DFT results

Q: What does r²SCAN give for tetragonal CsLiCoF<sub>4</sub> (P4/mmm, No. 123) (at 1.5 GPa)?
A: The change in volume is -3.578 %.

Q: What does PBE give for tetragonal CaPbTi<sub>2</sub>O<sub>6</sub> (P4mm, No. 99) (at 10 GPa)?
A: The change in volume is -13.41 %.

Q: What does PBEsol give for CoRh4Al5 (P4/m) (at 5 GPa)?
A: The change in volume is -2.247 %.

Q: What does PBE give for CdPbAs2 (P-4m2) (at 4 GPa)?
A: The change in volume is -7.588 %.